First-principles data

With DFT-LDA, we obtain for ScLa4 [R-3m] (under 2 GPa) a density of states within about 0.2 eV of the Fermi level of 1.705 states/eV per atom.
With DFT (PBEsol), we obtain for KAcSe2 [R-3m] ((0001)-plane biaxial strain: -2%) (remark: without LO-TO splitting) a top optical phonon of 152 cm-1.
Calculations on TaRu3RhAl3 [Amm2] with HSE06 hybrid DFT yield a density of states within about 0.2 eV of the Fermi level of 0.254 states/eV per atom.
Calculations on Al2AsSb [R3m] (ε_[0001] = +2%, uniaxial) with r2SCAN meta-GGA yield a mean transverse strain of -0.392 %.
Calculations on In2ZnHf [C2/m] with DFT (PBEsol) yield a volume of 19.3 Å³/atom.
Calculations on Sc4Te7Se [Cm] with BEEF-vdW yield an energy of formation of -0.98 eV/atom.
With DFT-LDA, we obtain for Hf2ZnCaO6 [Imm2] (remark: doubtful: it includes the strain energy of another functional's geometry) an energy of formation of -3.34 eV/atom.
Calculations on BaPdCdGa [R3m] (+1% uniaxial strain along [0001]) with r2SCAN meta-GGA yield a lowest optical phonon at the zone centre (negative if imaginary) of 61.26 cm⁻¹.
Calculations on GaAgCs2F6 [Fm-3m] with r2SCAN meta-GGA yield an energy of formation of -2.70 eV/atom.
Calculations on Hf2CS [R-3m] with r2SCAN meta-GGA yield a density of 11.06 g/cm³, a mean distance to the nearest neighbour of 2.386 Å, a lattice constant a of 3.406 Å, a lattice constant c of 17.98 Å and a shortest distance from Hf to another atom of 2.286 Å.
Calculations on NiAs-type AlAs [P63/mmc] (-2.4% biaxial strain in the (0001) plane) with GFN1-xTB (tight binding) (remark: doubtful: it relaxed to a cell whose proportions differ from the given one's by over 8%) yield an energy relative to the unstrained cell of 9.522 meV/atom and a mean in-plane stress, positive in tension of -3.570 GPa.
With HSE06 hybrid DFT, we obtain for Ga2La4O [I4/mmm] an elastic constant C33 of 81.42 GPa, an elastic constant C44 of 19.43 GPa, a Poisson's ratio (Hill average) of 0.291, a longitudinal speed of sound in a polycrystal of 4.032 km/s, a transverse speed of sound in a polycrystal of 2.190 km/s and an elastic Debye temperature of 239.8 K.